DFT results

formula & space group & system & theory & remark & result \\
\hline
Sc₄Ni₃Ir & Pmmm, no. 47 & - & r2SCAN & - & EFG Vzz (Ir) -5.90 ×10²¹ V/m²; asymmetry parameter of the electric field gradient at Ir 0.54; size of the Ir NMR quadrupolar coupling CQ 116 MHz; position of the highest-frequency peak in the iridium NQR spectrum 61.0 MHz \\
KH₃F₄ & R3̄c, no. 167 & holes & HSE06 + spin-orbit coupling & The holes are so heavy that they may hop rather than move in bands, which the calculation assumes & Seebeck coefficient α for a doping density of 1e+18/cm³ at 600 K 946 μV/K; Seebeck coefficient α for a doping density of 1e+19/cm³ at 600 K 747 μV/K; Seebeck coefficient α for a doping density of 1e+20/cm³ at 600 K 549 μV/K; Seebeck coefficient α for a doping density of 1e+21/cm³ at 600 K 351 μV/K \\
CaIr₃Sn₂ & P6/mmm, no. 191 & - & r2SCAN & - & EFG Vzz (Ir) 9.32 ×10²¹ V/m²; asymmetry parameter of the electric field gradient at Ir 0.18 \\
Bi₂HgNpO₈ & Cmmm, no. 65 & - & r2SCAN & - & EFG Vzz (Hg) -46.3 ×10²¹ V/m²; asymmetry parameter of the electric field gradient at Hg 0.37 \\